Calculated properties

Ba3Ti2O6 (I4/mmm) / optPBE-vdW / density of states within about 0.4 eV of the Fermi level 0.455 states/eV per atom
Pt5Al (Cmmm) / r²SCAN+SOC / volume 14.9 Å³ per atom
Sc3SnCN (P-3m1), neutral missing Sc atom (VSc) (next to 6 N), calculated in a cell of 36 atoms / r²SCAN (remark: doubtful) / density of states within about 0.4 eV of the Fermi level 0.325 states/eV per atom
Ca2LaRuO6 (Pc), N at the O position (NO) (site 4 of 6), 1 in every 24 substituted / HSE12s (remark: not the ground state) / calculated widest gap near the Fermi level 2.234 eV / calculated gap between filled and empty levels 2.234 eV / net spin moment of the cell 9 μB / largest spin moment on one atom 1.979 μB
Ta4Al2CN (P-3m1), neutral native N interstitial (N(i)), calculated in a cell of 32 atoms / HSE06 / density of states within about 0.4 eV of the Fermi level 0.220 states/eV per atom
Cs2Rb2OBr2 (I4/mmm) / HSE06 / formation energy -1.54 eV per atom
pyrochlore lutetium stannate / r²SCAN50 / calculated widest gap near the Fermi level 7.789 eV / calculated gap between filled and empty levels 7.789 eV
WAlO4 (Cmmm), (100) surface, 6.3 Å film / HSE06 / density of states within about 0.2 eV of the Fermi level 0.087 states/eV per atom